Calculated properties

clean (010) surface of β-Ga2O3, surface O atom (bonded to Ga, and to Hf of the adsorbate; 1.1 Å above the adsorbate-free surface's top heavy atom) beside reacted HfCl4 (split into Cl3Hf (on Ga and O) and Cl (on Ga)), surface concentration Γ = 0.73 nm⁻²
functional: r²SCAN on r²SCAN+rVV10 geometries
remark: the surface is metastable, as it has a lower form; other products may be lower
Bader charge of O (ground state): -1.17 e
Bader charge of O (with the core hole, counting its charge): -0.71 e

clean monoclinic ZrO2(-111) surface, surface O atom (bonded to 2 Zr, and to Si of the adsorbate; 0.1 Å above the adsorbate-free surface's top heavy atom) beside reacted SiMe2Cl2 (split into C2H6ClSi (on O and Zr) and Cl (on Zr)), surface concentration Γ = 0.75 nm⁻²
functional: r²SCAN on r²SCAN+rVV10 geometries
remark: other products may be lower
Bader charge of O (ground state): -1.51 e
Bader charge of O (with the core hole, counting its charge): -0.90 e

cubic In2O3, Zr-O pair (Zr_In–O_i), charge -1, on the In site with 6 O at 2.13 to 2.23 Å, atom: O with 1 Zr at 2.02 Å, 3 In at 2.14 to 2.40 Å and 4 O at 2.47 to 2.59 Å, part of the defect
functional: r2SCAN
Bader charge of O (ground state): -1.27 e
change in the Bader charge of O (from the perfect crystal): 0.02 e

a-Al2O3 (7.2 OH/nm²), surface O atom (bonded to Al, and to Ti of the adsorbate; 0.1 Å below the adsorbate-free surface's top heavy atom) beside the adsorbed product of the step O-H* + TiCl4 → O-TiCl3* + HCl, surface concentration Γ = 0.90 nm⁻²
functional: r²SCAN on r²SCAN+rVV10 geometries
remark: one small patch, and a learned potential made the glass; the surface is metastable, as it has a lower form; the product may have lower forms
Bader charge of O (ground state): -1.20 e
Bader charge of O (with the core hole, counting its charge): -0.74 e

bare MgO(100), surface O atom (bonded to 5 Mg, and to Cl of the adsorbate; 0.2 Å above the adsorbate-free surface's top heavy atom) beside intact adsorbed ClF3, coverage 0.71 per nm²
functional: r²SCAN on r²SCAN+rVV10 geometries
remark: at best metastable, as a reacted form is lower; less sure, as electrons probably drifted into a level that the hole pulls down
Bader charge of O (with the core hole, counting its charge): -0.81 e

HfO2 (space group Pca21), polar orthorhombic structure, axes b < c < a
functional: r2SCAN
Bader charge of O (on the site beside 4 Hf and 3 O): -1.34 e
Bader charge of O (on the site beside 3 Hf): -1.33 e
Bader charge of Hf (on the site beside 7 O): 2.67 e

amorphous SiO2 with a surface fluorine density of 4.1 nm⁻², O atom (bonded to O and Si of the surface) of adsorbed atomic O, surface concentration Γ = 0.69 nm⁻²
functional: r²SCAN on r²SCAN+rVV10 geometries
remark: one small patch, and a learned potential made the glass; the surface is metastable, as it has a lower form; a bond of the surface opens; less sure, as electrons probably drifted into a level that the hole pulls down
Bader charge of O (with the core hole, counting its charge): -0.44 e
adsorbate's gain of Bader electrons with the core hole (which overstates the charge transfer): 0.63

cubic Y2O3 (space group Ia-3), Si-vacancy pair (Si_Y–v_O), -3 charge state, on the yttrium site with 6 oxygen neighbors between 2.25 and 2.33 Å
functional: r2SCAN
Bader charge of O (one atom 2.2 Å from the defect's centre): -1.58 e
Bader charge of Y (one atom 2.9 Å from the defect's centre): 2.12 e
Bader charge of Y (mean over 2 atoms 3.0 Å from the defect's centre): 2.06 e
Bader charge of O (one atom 3.1 Å from the defect's centre): -1.44 e
Bader charge of O (one atom 3.3 Å from the defect's centre): -1.42 e
Bader charge of O (one atom 3.4 Å from the defect's centre): -1.42 e

La2O3(0001) (hexagonal, hydroxylated, 10.0 OH/nm²), surface O atom (bonded to 2 La, and to C of the adsorbate; accepting an H bond from O; level with the adsorbate-free surface's top heavy atom) beside intact adsorbed hexafluoroacetylacetone (enol), surface concentration Γ = 0.83 nm⁻²
functional: r²SCAN on r²SCAN+rVV10 geometries
remark: one of several forms of this termination; the surface is metastable, as it has a lower form; a bond of the surface opens
Bader charge of O (ground state): -1.28 e

clean wurtzite ZnO(10-10), surface O atom (bonded to 3 Zn, and to Al of the adsorbate; 0.1 Å above the adsorbate-free surface's top heavy atom; O-Zn 2.00 to 2.12 Å, O-adsorbate Al 1.81 Å) beside the adsorbed product of the step AlMe2(OiPr) → AlMe(OiPr)* + Me*, surface concentration Γ = 0.75 nm⁻²
functional: r²SCAN on r²SCAN+rVV10 geometries
remark: the product may have lower forms
Bader charge of O (ground state): -1.43 e
Bader charge of O (with the core hole, counting its charge): -0.88 e

adsorbate-free cubic-phase TaN(100) with structural distortion, O atom (bonded to O, and to Ta of the surface; one of 2 alike) of intact adsorbed O3, surface concentration Γ = 0.65 nm⁻²
functional: r²SCAN on r²SCAN+rVV10 geometries
remark: the thin slab distorts; the surface is metastable, as it has a lower form; at best metastable, as a reacted form is lower
Bader charge of O (ground state): -0.61 e
Bader charge of O (with the core hole, counting its charge): -0.42 e
adsorbate's gain of Bader electrons with the core hole (which overstates the charge transfer): 0.76

hafnon (HfSiO4), Ti-vacancy pair (Ti_Hf–v_Hf), charge 0, atom: O with 1 O at 1.49 Å and 1 Si at 1.70 Å, 1.9 Å from the defect
functional: r2SCAN
Bader charge of O (ground state): -0.77 e
change in the Bader charge of O (from the perfect crystal): 0.71 e

HfZrO4 (space group Pc), Al-Ta pair (Al_Zr–Ta_Hf), polar orthorhombic phase, Hf and Zr in alternate (001) planes, charge 0, atom: O with 1 Ta at 1.94 Å, 1 Zr at 2.06 Å and 1 Hf at 2.17 Å, 1.9 Å from the defect
functional: r2SCAN
Bader charge of O (ground state): -1.23 e
change in the Bader charge of O (from the perfect crystal): 0.11 e

rutile TiO2 (space group P42/mnm), Ir on Ti's site, charge -1, atom: O with 2 Ti at 1.93 Å and 1 Ir at 2.00 Å, 2.0 Å from the defect
functional: r2SCAN
Bader charge of O (ground state): -1.08 e
change in the Bader charge of O (from the perfect crystal): 0.09 e